K2TeIBr3 [Fmm2] / HSE06 / elastic Debye temperature θD: 109.9 K
Mo3WO8F8 [Imm2] / HSE06 / theoretical electronic band gap: 4.1 eV
SnSe (tin selenide) [I4/m], (100) face, 11.4 Å film / PBEsol / surface formation energy: 0.1 J/m2
CuAl2PSe2 [F222] / HSE06 (remark: doubtful: the result may have an error that comes from the set-up or the analysis) / average electron effective mass: 0.38 m₀